a-In–Ga–Zn–O with cation ratio In:Ga:Zn = 3:2:1, O atom (bonded to 2 In and 1 Ga; 3.35 Å from the defect) at an O vacancy (charge +2; the missing O was bonded to 1 In, 2 Ga and 1 Zn; nearest metals In at 2.3 Å, Zn at 2.4 Å, Ga at 2.6 Å, Ga at 2.7 Å and Ga at 3.1 Å); HSE06 on r2SCAN geometries (remark: such values missed their lab check; a learned potential made the glass); ¹⁷O QCC (C_Q) -3.47 MHz
low-density a-InGaZnO4 model with ρ = 5.24 g·cm⁻³, O atom (bonded to 1 Ga and 2 Zn; 3.15 Å from the defect) at an O vacancy with one H 2.8 Å away (charge -1; as H on metal; the missing O was bonded to 2 Ga and 2 Zn; the metals nearest to the vacant site are Ga at 1.5 Å, Ga at 1.6 Å, Zn at 2.5 Å, Zn at 2.8 Å and Ga at 3.6 Å); r²SCAN (remark: such values missed their lab check; a learned potential made the glass; metals trap two of the electrons, and in HSE06 such forms are almost never as stable as charge +1); ¹⁷O QCC (C_Q) -3.90 MHz; electric-field-gradient (EFG) asymmetry η 0.84
non-crystalline Ga-Zn oxide of metal composition Ga:Zn = 1:1, O atom (bonded to 4 Zn; 3.75 Å from the defect) at an O vacancy (charge 0; the missing O was bonded to 3 Ga; nearest metals Ga at 1.5 Å, Ga at 1.9 Å, Ga at 2.1 Å, Zn at 3.2 Å and Zn at 3.6 Å); r²SCAN (remark: such values missed their lab check; a learned potential made the glass; includes a lasting rearrangement of the glass); ¹⁷O QCC (C_Q) 2.52 MHz; electric-field-gradient (EFG) asymmetry η 0.74
non-crystalline In-Ga oxide of metal composition In:Ga = 1:2, O atom (bonded to 1 In and 2 Ga at 1.83 to 2.05 Å), defect-free, quenched sample 6; r2SCAN with semicore states (remark: such values missed their lab check; a learned potential made the glass); ¹⁷O QCC (C_Q) 5.70 MHz
amorphous In-Zn oxide (In:Zn = 2:1), O atom (bonded to 1 In and 2 Zn at 1.91 to 2.10 Å), defect-free, quenched sample 5; LAK on r2SCAN geometries (remark: such values missed their lab check; a learned potential made the glass); ¹⁷O QCC (C_Q) 3.64 MHz
a-In–Ga–Zn–O with cation ratio In:Ga:Zn = 2:1:1, O atom (bonded to 3 In and 1 Zn; 2.94 Å from the defect) at an O vacancy with one H 2.6 Å away (charge -1; as H on metal; the missing O was bonded to 1 In, 1 Ga and 2 Zn; the metals nearest to the vacant site are Ga at 1.6 Å, In at 1.7 Å, Zn at 2.2 Å, Zn at 2.3 Å and Zn at 3.6 Å); LAK on r2SCAN geometries (remark: such values missed their lab check; a learned potential made the glass; metals trap two of the electrons, and in HSE06 such forms are almost never as stable as charge +1); ¹⁷O QCC (C_Q) -2.15 MHz
non-crystalline In-Zn oxide of metal composition In:Zn = 1:2, O atom (bonded to 4 Zn; 2.82 Å from the defect) (the lower in coupling of 2 such) at interstitial H (charge -1; as H on metal; nearest metals Zn at 1.8 Å, In at 2.0 Å, Zn at 2.8 Å, Zn at 3.0 Å and In at 3.0 Å); LAK on r2SCAN geometries (remark: such values missed their lab check; a learned potential made the glass; usually not the lowest form at this charge); ¹⁷O QCC (C_Q) -2.60 MHz
amorphous Ga-Zn oxide (Ga:Zn = 2:1), O atom (bonded to 3 Ga at 1.89 to 1.91 Å), defect-free, quenched sample 4; r2SCAN with semicore states (remark: such values missed their lab check; a learned potential made the glass); ¹⁷O QCC (C_Q) 4.89 MHz
non-crystalline In-Ga oxide of metal composition In:Ga = 3:1, O atom (bonded to 3 In at 2.06 to 2.09 Å) (the lower in coupling of 2 such), defect-free, quenched sample 7; r2SCAN with semicore states (remark: such values missed their lab check; a learned potential made the glass); ¹⁷O QCC (C_Q) 3.63 MHz
a-In–Ga–Zn–O with cation ratio In:Ga:Zn = 1:2:1, O atom (bonded to 3 Ga; 3.53 Å from the defect) at interstitial H (charge +1; as a hydroxyl; nearest metals Ga at 2.3 Å, Ga at 2.4 Å, In at 2.8 Å, Ga at 2.9 Å and In at 3.0 Å); LAK on r2SCAN geometries (remark: such values missed their lab check; a learned potential made the glass; includes a lasting rearrangement of the glass); ¹⁷O QCC (C_Q) 5.31 MHz
a-In–Ga–Zn–O with cation ratio In:Ga:Zn = 10:1:1, O atom (bonded to 3 In at 2.00 to 2.12 Å), defect-free, quenched sample 7; LAK on r2SCAN geometries (remark: such values missed their lab check; a learned potential made the glass); ¹⁷O QCC (C_Q) 4.41 MHz
a-In–Ga–Zn–O with cation ratio In:Ga:Zn = 1:3:6, O atom (bonded to 1 In, 1 Ga and 1 Zn; 3.52 Å from the defect) at interstitial H (charge +1; as a hydroxyl; nearest metals Zn at 2.5 Å, Zn at 2.5 Å, Zn at 2.6 Å, Ga at 3.1 Å and In at 3.6 Å); LAK on r2SCAN geometries (remark: such values missed their lab check; a learned potential made the glass; includes a lasting rearrangement of the glass); ¹⁷O QCC (C_Q) 4.71 MHz
amorphous In-Ga-Zn oxide (In:Ga:Zn = 1:4:1), O atom (bonded to 3 Ga at 1.85 to 2.09 Å) (the lower in coupling of 2 such), defect-free, quenched sample 8; r2SCAN with semicore states (remark: such values missed their lab check; a learned potential made the glass); ¹⁷O QCC (C_Q) 3.91 MHz
amorphous In-Ga oxide (In:Ga = 2:1), O atom (bonded to 3 In and 1 Ga; 2.57 Å from the defect) at an O vacancy with one H 2.8 Å away (charge -1; as H on metal; the missing O was bonded to 2 In and 2 Ga; the metals nearest to the vacant site are In at 1.8 Å, Ga at 1.9 Å, In at 2.2 Å, Ga at 2.5 Å and Ga at 3.6 Å); LAK on r2SCAN geometries (remark: such values missed their lab check; a learned potential made the glass; metals trap two of the electrons, and in HSE06 such forms are almost never as stable as charge +1; includes a lasting rearrangement of the glass); ¹⁷O QCC (C_Q) -2.87 MHz
a-In–Ga–Zn–O with cation ratio In:Ga:Zn = 2:3:1, O atom (bonded to 1 In, 1 Ga and 1 Zn; 3.02 Å from the defect) at interstitial H (charge +1; as a hydroxyl; nearest metals Zn at 2.3 Å, Zn at 2.4 Å, Ga at 2.4 Å, Ga at 2.5 Å and In at 3.0 Å); HSE06 on r2SCAN geometries (remark: such values missed their lab check; a learned potential made the glass); ¹⁷O QCC (C_Q) 4.60 MHz
amorphous Ga-Zn oxide (Ga:Zn = 1:5), O atom (bonded to 4 Zn; 3.59 Å from the defect) at an O vacancy (charge +2; the missing O was bonded to 1 Ga and 3 Zn; nearest metals Zn at 1.8 Å, Zn at 2.1 Å, Zn at 2.3 Å, Ga at 2.5 Å and Zn at 3.2 Å); HSE06 on r2SCAN geometries (remark: such values missed their lab check; a learned potential made the glass); ¹⁷O QCC (C_Q) -1.98 MHz
amorphous In-Zn oxide (In:Zn = 5:1), O atom (bonded to 4 In at 2.07 to 2.38 Å), defect-free, quenched sample 4; LAK on r2SCAN geometries (remark: such values missed their lab check; a learned potential made the glass); ¹⁷O QCC (C_Q) 2.67 MHz
a-In–Ga–Zn–O with cation ratio In:Ga:Zn = 2:1:2, O atom (bonded to 1 In, 1 Ga and 2 Zn; 3.38 Å from the defect) at an O vacancy (charge +2; the missing O was bonded to 2 In and 1 Zn; nearest metals In at 2.3 Å, Zn at 2.6 Å, Zn at 2.8 Å, In at 2.9 Å and Zn at 3.2 Å); HSE06 on r2SCAN geometries (remark: such values missed their lab check; a learned potential made the glass); ¹⁷O QCC (C_Q) 2.30 MHz
non-crystalline Ga-Zn oxide of metal composition Ga:Zn = 5:1, O atom (bonded to 3 Ga; 2.00 Å from the defect) at an O vacancy (charge +2; the missing O was bonded to 3 Ga; nearest metals Ga at 2.2 Å, Ga at 2.4 Å, Ga at 2.5 Å, Ga at 2.5 Å and Ga at 2.8 Å); LAK on r2SCAN geometries (remark: such values missed their lab check; a learned potential made the glass; includes a lasting rearrangement of the glass); ¹⁷O QCC (C_Q) 5.13 MHz
non-crystalline In-Ga oxide of metal composition In:Ga = 1:5, O atom (bonded to 1 In and 2 Ga; 3.37 Å from the defect) at an O vacancy holding two H (charge 0; as two H on metals; the missing O was bonded to 3 Ga; nearest metals Ga at 2.0 Å, Ga at 2.1 Å, Ga at 2.5 Å, Ga at 3.4 Å and In at 3.5 Å); r²SCAN (remark: such values missed their lab check; a learned potential made the glass); ¹⁷O QCC (C_Q) 5.99 MHz; electric-field-gradient (EFG) asymmetry η 0.71
amorphous In-Ga oxide (In:Ga = 1:1), O atom (bonded to 1 In and 2 Ga; 2.57 Å from the defect) at an O vacancy holding one H (charge -1; as H on metal; the missing O was bonded to 3 In and 1 Ga; nearest metals In at 1.6 Å, Ga at 1.7 Å, In at 2.4 Å, In at 2.4 Å and Ga at 3.6 Å); r²SCAN (remark: such values missed their lab check; a learned potential made the glass; metals trap two of the electrons, and in HSE06 such forms are almost never as stable as charge +1); ¹⁷O QCC (C_Q) 4.08 MHz; electric-field-gradient (EFG) asymmetry η 0.47
a-In–Ga–Zn–O with cation ratio In:Ga:Zn = 2:1:3, O atom (bonded to 1 In and 2 Ga; 2.74 Å from the defect) at an O vacancy holding one H (charge -1; as H on metal; the missing O was bonded to 1 In and 3 Zn; nearest metals Zn at 2.0 Å, Zn at 2.2 Å, In at 2.2 Å, Zn at 2.4 Å and Zn at 3.2 Å); LAK on r2SCAN geometries (remark: such values missed their lab check; a learned potential made the glass; it may ionize in a larger cell; metals trap two of the electrons, and in HSE06 such forms are almost never as stable as charge +1); ¹⁷O QCC (C_Q) 4.56 MHz
Ga2O3 in the amorphous phase, O atom (bonded to 3 Ga; 3.76 Å from the defect) (the higher in coupling of 2 such) at interstitial H (charge +1; as a hydroxyl; nearest metals Ga at 2.4 Å, Ga at 2.4 Å, Ga at 2.6 Å, Ga at 2.7 Å and Ga at 3.4 Å); LAK on r2SCAN geometries (remark: such values missed their lab check; a learned potential made the glass); ¹⁷O QCC (C_Q) 5.87 MHz
In2O3 in the amorphous phase, O atom (bonded to 4 In; 3.63 Å from the defect) at an O vacancy (charge +2; the missing O was bonded to 3 In; nearest metals In at 2.0 Å, In at 2.1 Å, In at 2.2 Å, In at 3.4 Å and In at 3.6 Å); LAK on r2SCAN geometries (remark: such values missed their lab check; a learned potential made the glass); ¹⁷O QCC (C_Q) -1.39 MHz